1. MgLa2Cu3Al4 [P-4m2], (100) biaxial strain, ε = -2.4%: r2SCAN density of states within about 0.2 eV of the Fermi level 0.593 states/eV per atom, energy relative to the unstrained cell 10.44 meV/atom, mean in-plane stress, positive in tension -3.780 GPa
2. Ni3AgInBi [P-6m2]: PBEsol density of states within about 0.2 eV of the Fermi level 0.552 states/eV per atom
3. SnTe2 (tin ditelluride) [R-3m], under 2 GPa: r2SCAN+D3(BJ) density of states within about 0.2 eV of the Fermi level 0.354 states/eV per atom
4. Mn4Fe2InGa [Pmmm]: r2SCAN-L density of states within about 0.2 eV of the Fermi level 0.864 states/eV per atom, spin polarisation near the Fermi level 1.89 %, largest spin moment on one atom 2.906 μB
5. Fe3Co3Pt2Ni2 [Pm]: r2SCAN density of states within about 0.2 eV of the Fermi level 0.616 states/eV per atom, spin polarisation near the Fermi level -61.37 %, largest spin moment on one atom 3.023 μB
6. La4CoBiSb [Amm2]: r2SCAN density of states within about 0.2 eV of the Fermi level 0.660 states/eV per atom
7. Ta6Mo [I4/mmm], at 6 GPa: WC density of states within about 0.2 eV of the Fermi level 1.122 states/eV per atom
8. Rb3CrSe4 [I-43m]: LDA density of states within about 0.2 eV of the Fermi level 0.515 states/eV per atom, spin polarisation near the Fermi level 99.34 %, largest spin moment on one atom 1.007 μB
9. Ti3Se4 [C2/m]: PBEsol density of states within about 0.2 eV of the Fermi level 0.843 states/eV per atom, spin polarisation near the Fermi level 7.80 %
10. NbMnNiAl [F-43m]: r2SCAN+rVV10 density of states within about 0.2 eV of the Fermi level 0.762 states/eV per atom, mean Fermi velocity 2.879 10⁵ m/s
11. Y2WMoSi2C [Cm], +2% axial strain along [001] at fixed cross-section: SCAN density of states within about 0.2 eV of the Fermi level 0.245 states/eV per atom
12. YFe2GeP [I4mm]: TPSS density of states within about 0.2 eV of the Fermi level 0.547 states/eV per atom
13. Mo8Ni [I4/mmm]: optB88-vdW density of states within about 0.2 eV of the Fermi level 1.099 states/eV per atom
14. MnB4 (manganese tetraboride) [Pnnm], +0.75% strain applied along the [001] axis: r2SCAN density of states within about 0.2 eV of the Fermi level 0.108 states/eV per atom, spin polarisation near the Fermi level -7.89 %, largest spin moment on one atom 0.745 μB
15. Sr2TiRuO6 [Fm-3m]: SCAN+rVV10 density of states within about 0.2 eV of the Fermi level 0.211 states/eV per atom, spin polarisation near the Fermi level -100 %, largest spin moment on one atom 1.415 μB
16. Pt3Ni3PdSi2 [I-4m2], under 6 GPa: AM05 density of states within about 0.2 eV of the Fermi level 0.795 states/eV per atom
17. NbCo2NiSi5 [P3m1], +0.5% strain applied along the [1-100] axis: PBEsol density of states within about 0.2 eV of the Fermi level 0.238 states/eV per atom, energy relative to the unstrained cell 0.180 meV/atom, uniaxial stress, positive in tension 1.055 GPa
18. Ta2Nb2Ni5 [Immm]: SCAN+rVV10 density of states within about 0.2 eV of the Fermi level 0.921 states/eV per atom
19. rock-salt yttrium monoselenide: WC density of states within about 0.2 eV of the Fermi level 0.493 states/eV per atom, mean Fermi velocity 8.481 10⁵ m/s
20. CrW2CN2 [I4/mmm]: HSE06 density of states within about 0.2 eV of the Fermi level 0.395 states/eV per atom
21. Pt (platinum) [R-3m], (0001) biaxial strain, ε = -1%: TM density of states within about 0.2 eV of the Fermi level 1.651 states/eV per atom, mean Fermi velocity 3.921 10⁵ m/s, energy relative to the unstrained cell 3.881 meV/atom, mean in-plane stress, positive in tension -4.823 GPa
22. TiPdNi4 [F-43m], +1.2% strain applied along the [001] axis: WC density of states within about 0.2 eV of the Fermi level 1.083 states/eV per atom
23. WTiS2Se2 [P-6m2]: optB88-vdW (remark: doubtful: the average over energy may be far from the value at the Fermi level itself, and can even change the other way) density of states within about 0.2 eV of the Fermi level 0.413 states/eV per atom
24. Ru7Ga3 [C2/m]: PBEsol density of states within about 0.2 eV of the Fermi level 0.812 states/eV per atom, shear modulus (Hill average) 79.21 GPa, Young's modulus (Hill average) 215.6 GPa, Poisson's ratio (Hill average) 0.361, longitudinal speed of sound in a polycrystal 5.697 km/s, transverse speed of sound in a polycrystal 2.658 km/s